Simulation summary

crystal & space group & case & functional & result \\
\hline
AgZn$_2$MnS$_4$ & I-42m & substitutional Al on the Zn site (Al$_{\mathrm{Zn}}$), site fraction 1/8 & HSE06 & electronic DOS in a window of about ±0.4 eV centered on the Fermi energy 0.215 states/eV per atom; near-E$_F$ spin polarization 95.87 %; total spin magnetic moment of the cell 17 Bohr magnetons; max. atomic spin moment m$_s$ 4.315 Bohr magnetons \\
Ba2Al & P-62m & - & HSE06 & computed band-gap energy 0.00 eV \\